| formula | symmetry | case | method | remark | result | measured |
|---|---|---|---|---|---|---|
| A15 Cr3Ir | - | Ir-site Mo, sublattice concentration 1/8 | GGA-PBEsol | - | ΔE_sub 0.88 eV | - |
| Hf6CuTe2 | - | (10-10) film, about 13 Å thick (on the ordered crystal's own axes), with Ti for the outermost Hf | HSE | - | spin polarisation of the electronic states near the Fermi level 24.78 %; largest local magnetic moment (spin contribution) 1.369 μB | - |
| Cd2HgS2Te | Imm2 | - | HISS | doubtful | harmonic mean of the directional hole effective masses 0.280 m₀ | - |
| Ti5Te4 | I4/m | Ti-site Co (7-fold site), sublattice concentration 1/15 | PET-OMat-S (machine-learned potential) | - | ΔE_sub 0.82 eV | - |
| FeCo2Ga | Fm-3m | Pb substituting for Ga, 1 in 8 | PBEsol+DMFT | - | largest lasting magnetic moment of any d shell in the paramagnetic regime 2.594 μB; largest instantaneous d-electron local moment 2.792 μB | - |
| Ag2V3S6Te | P-62m | - | PBEsol+DMFT | - | largest lasting magnetic moment of any d shell in the paramagnetic regime 0.297 μB; largest instantaneous d-electron local moment 1.828 μB | - |
| Zr5C4N | Immm | neutral Zr vacancy defect (site 3 of 3), 30-atom host supercell, chemical potentials taken from the elemental phases | r²SCAN+SOC | doubtful: it includes the strain energy of another functional's geometry | formation energy E_f 7.80 eV | - |
| NiSnSb2 | P3m1 | (11-20) surface, 4.1 Å film | BLYP | - | mean density of states in a window of roughly ±0.2 eV centred on EF 0.805 states/eV per atom | - |
| monoclinic zinc molybdate | - | O-site As (2-fold site), sublattice concentration 1/16 | HSE | doubtful: two programs disagree under PBEsol | largest local magnetic moment (spin contribution) 0.532 μB | - |
| ZrTa2WC4 | - | slab model of the (11-20) surface, t ≈ 8 Å, outermost Ta atoms replaced with Nb | GGA-PBEsol | - | vacuum work function 3.84 eV | - |
| InGaSSe | Pmn2_1 | (1 0 0) facet, 11.7-Å-thick slab | GGA-PBEsol | - | electron affinity χ 4.50 eV | - |
| HfCu2 | P6/mmm | (11-20) facet, 8.4-Å-thick slab | optB88-vdW | - | vacuum work function 4.60 eV | - |
| UAu2 | P6/mmm | (10-10) facet, 8.3-Å-thick slab | r²SCAN | not the ground state | magnetization M 1.21 Bohr magnetons per atom | - |
| ZrMo2Ga4 | I4/mmm | - | PET-OMat-S (machine-learned potential) | - | ΔHf -0.27 eV per atom | - |
| BiInSb2Te6 | Pm | sheet, 2 layers | r²SCAN+rVV10 | doubtful | valence band maximum below the vacuum level 5.05 eV | - |
| Nb2AlSb3 | P-4m2 | neutral Sb interstitial, 24-atom cell | OFR2 | - | mean density of states in a window of roughly ±0.4 eV centred on EF 0.382 states/eV per atom | - |
| La3IrNi2Sn3 | P31m | neutral Ir on the La site, 27-atom host supercell, chemical potentials taken from the elemental phases | GGA-PBEsol | - | formation energy E_f 3.49 eV | - |
| Y3Ge2Si2 | P-1 | - | PET-OMAD-S (machine-learned potential) | - | average volume per atom 20.6 Å³/atom | - |
| La2NiAl4Ge2 | I4/mmm | (1 0 0) facet, 8.5-Å-thick slab | r²SCAN+rVV10 | - | surface energy 1.26 J/m2 | - |
| TiMoSi3C5 | P3m1 | - | HSE | - | mean density of states in a window of roughly ±0.4 eV centred on EF 0.225 states/eV per atom | - |
| SiGe | P63mc | - | r²SCAN | - | calculated max. energy gap near EF 0.477 eV; calculated HOMO-LUMO gap 0.477 eV | Si0.5Ge0.5 (alloy, amorphous): optical gap = 1.45 eV (film, hydrogenated a-Si,Ge:H, about 50 at.% Ge, glow discharge, Tauc plot) |
| L12 MnNi3 | Pm-3m | - | r²SCAN | - | bulk modulus B0 186 GPa | - |
| NbMo3SSe7 | P3m1 | S-site Sb, sublattice concentration 1/4 | GFN1-xTB (tight binding) | - | mean density of states in a window of roughly ±0.4 eV centred on EF 0.429 states/eV per atom | - |
| SnNi2S3 | P-3m1 | - | GGA-PBEsol | - | elastic constant C13 49.37 GPa; elastic constant C33 85.26 GPa; elastic constant C44 36.78 GPa; maximum zone-centre phonon frequency ω_max of the modelled cell 339.6 cm^-1; Poisson's ratio (Voigt–Reuss–Hill average) 0.310; longitudinal acoustic velocity (polycrystalline average) 4.447 km/s | - |
| MgRh2Zn2 | - | slab model of the (100) surface, about 14 Å thick, orientation given in the ordered crystal's axes, with indium in place of the outermost zinc | vdW-DF3-opt1 | - | mean density of states in a window of roughly ±0.2 eV centred on EF 0.401 states/eV per atom | - |
| monoclinic gadolinium niobate | - | O-site C (3-fold site), sublattice concentration 1/16 | GGA-PBEsol | - | cell spin magnetic moment 30 μB; largest local magnetic moment (spin contribution) 6.894 μB | - |
| ScAl2Si | P4/mmm | Al-site Sn, sublattice concentration 1/16 | r²SCAN | - | ΔE_sub 0.54 eV | - |
| InGaAl2O6 | R3m | Mg substituting for Ga, 1 in 4 | r²SCAN+rVV10 | - | cell spin magnetic moment 0.994 μB; largest local magnetic moment (spin contribution) 0.456 μB | - |
| Ni3In | P6_3/mmc | In-site Cd, sublattice concentration 1/6 | HSEsol | doubtful | cell spin magnetic moment 10.61 μB | - |
| ordered Hf0.5Ti0.5B2 | I-4m2 | (1 0 0) facet, 6.4-Å-thick slab | HSE03 | - | vacuum work function 4.66 eV | - |
| ordered PtSe1.6Te0.4 | P-1 | Se-site Cl (site 1 of 4), sublattice concentration 1/16 | rev-vdW-DF2 | - | mean density of states in a window of roughly ±0.4 eV centred on EF 0.327 states/eV per atom | - |
| Hg2Zn3Cd5S4Se6 | Cm | - | PET-OMAD-S (machine-learned potential) | - | bulk modulus B0 57 GPa | - |